DFT results

formula	space group	system	method	remark	result
cubic Co7Al	Fm-3m	neutral B(i) defect, 32-atom host supercell	hybrid DFT (HSE06)	doubtful: the cells may be in different spin or electronic states, so their differences needn't come from the stated change	density of states within about 0.4 eV of the Fermi energy 0.298 states/eV per atom; spin polarization near EF -23.71 %; total spin magnetic moment of the cell 45.29 μ_B; maximum atom-resolved spin moment 2.019 μ_B
tetragonal CaPtAuAl2	P4/nmm	neutral N(i) defect, 30-atom host supercell	r2SCAN+SOC	-	density of states within about 0.4 eV of the Fermi energy 0.415 states/eV per atom